First-principles data

At the rev-vdW-DF2 level, InGa₇Se₇S (space group P3m1) (1.5 GPa) shows an average electron effective mass of 0.10 m0.
At the HSE06 level, YGaB₂O₆ (space group R3̄) shows an average electron effective mass of 0.64 m0.
At the rev-vdW-DF2 level, As₂Se₃ (space group C2/m) (3 GPa) (remark: doubtful: the gap is so narrow that the bands may be inverted) shows an average electron effective mass of 0.17 m0. In experiments on As2Se3 (phase not stated) at ambient pressure, the electron mass is 0.36 m_e.
At the r2SCAN level, Mg₂SnZnO₄ (space group P2/m) (16 GPa) (remark: doubtful: the gap is so narrow that the bands may be inverted) shows an average electron effective mass of 0.39 m0.
According to r2SCAN, Sr2TeSeV4O16 (space group C2/m) (at 4.5 GPa) has an average electron effective mass of 1.19 m0.
At the HSE06 level, Mg2ZrPbO6 (space group R3) shows an average electron effective mass of 0.57 m0.
According to PBEsol, Ba₄PBiO (space group I4mm) has an average electron effective mass of 0.17 m0.
According to HSE06, Cs₂PdNiH₆ (space group P3̄m1) has an average electron effective mass of 0.40 m0.
At the r2SCAN+D4 level, MgCu₂SiSSe₃ (space group P1) (P1 site ordering, fraction of unlike pairs = 50%) shows an average electron effective mass of 0.19 m0.
According to GAM, MgPb₅Se₂Te₄ (space group P3m1) has an average electron effective mass of 0.25 m0.
At the r2SCAN level, Sr₃Lu₄O₉ (space group R3) shows an average electron effective mass of 0.42 m0.
According to PBEsol, In₄SiS₄ (space group Cc) ([010] axis strained uniaxially by -1%) (remark: doubtful) has an average electron effective mass of 0.29 m0.
According to HISS, InGa₆Sb₇ (space group R3) has an average electron effective mass of 0.04 m0.
According to PBEsol, MgZnHg4S6 (space group Cm) has an average electron effective mass of 0.05 m0.
At the OFR2 level, Pb₂MgSeTe₂ (space group I4/mmm) shows an average electron effective mass of 0.21 m0.
According to r2SCAN+rVV10, ordered GeS₀.₅Se₀.₅ (space group Pmc2₁) (remark: doubtful) has an average electron effective mass of 0.26 m0.
At the BEEF-vdW level, Zn₆S₂Te₃Se (space group P1) (1 GPa) shows an average electron effective mass of 0.12 m0.
At the r2SCAN level, Sr₂Ca₂Sb₂S (space group I4/mmm) shows an average electron effective mass of 0.28 m0.
According to r2SCAN+rVV10, C4H9PO4S (space group Pc) (+3% uniaxial strain along [001]) (remark: doubtful) has an average electron effective mass of 2.10 m0.
According to r2SCAN, ZnIn₃AsTe₄ (space group P1) (P1 site ordering, fraction of unlike pairs = 44%) has an average electron effective mass of 0.10 m0.
According to HSE06, LaAlTiO₅ (space group C2/c) ((001)-plane biaxial strain: -3%) (remark: doubtful) has an average electron effective mass of 3.86 m0.
At the HSE06 level, K₂LaSbTe₃S (space group Pm) (remark: doubtful) shows an average electron effective mass of 0.30 m0.
At the rev-vdW-DF2 level, HfCl4 (space group P2/c) (+2% biaxial strain in the (001) plane, other dimensions held) shows an average electron effective mass of 2.72 m0.
According to rev-vdW-DF2, InGa₇Se₅S₃ (space group P3m1) (4.5 GPa) has an average electron effective mass of 0.46 m0.
According to r2SCAN, Al₅P₂AsSb₂ (space group Imm2) (6 GPa) (remark: doubtful) has an average electron effective mass of 0.46 m0.
According to LDA, C4H8N10O8 (space group P-1) (remark: doubtful) has an average electron effective mass of 3.57 m0.
According to r2SCAN, LaAlSiO (space group P63mc) (at 2.5 GPa) has an average electron effective mass of 0.30 m0.
According to GLLB-SC, Cs₂NaCoC₆N₆ (space group Fm3̄m) ((001)-plane biaxial strain: +2.4%) (remark: doubtful) has an average electron effective mass of 7.21 m0.
At the SCAN+rVV10 level, GaBN₂ (space group P4̄m2) ([110] axis strained uniaxially by +1%) (remark: doubtful: the result may have an error that comes from the set-up or the analysis) shows an average electron effective mass of 0.46 m0.
At the PBEsol level, AuTaF₆ (space group R3̄) (remark: doubtful: it relaxed to a cell whose proportions differ from the given one's by over 8%) shows an average electron effective mass of 0.80 m0.
At the r2SCAN level, Na2SiMoN4 (space group I-4) (+3% biaxial strain in the (001) plane) shows an average electron effective mass of 1.13 m0.
According to r2SCAN+D3(BJ), C₂H₂N₄O₁₂ (space group P2₁/c) ((010)-plane biaxial strain: -1.2%) has an average electron effective mass of 7.47 m0.